Si: silicon with 1 Cu, 1 Si and 2 H added, in charge state +1, structure 598463 was studied in PBEsol, where its energy referenced to the starting point equals -0.47 eV.